At the PBEsol at r²SCAN's lattice level, a C-on-Si antisite defect next to Cl on the C site (CSi–ClC) in 4H-carborundum (P6_3mc, no. 186) (4H polytype, charge 0, Cs symmetry) shows a mean separation of the defect's carbon atom from 3 neighbouring carbon atoms of 1.580 Å.